Calculations on orthorhombic ordered Li4Si0.5Ge0.5O4 [Amm2] with LAK yield a Li4GeO4–Li4SiO4 mixing energy (Cmcm endmembers as reference) of 2.370 meV/atom.